{"formula": "Ca2RaAs2(11-20)", "sg": "P-3m1, No. 164", "case": "slab thickness = 9.7 Å", "xc": "HSE", "theoretical energy band gap [eV]": 1.55}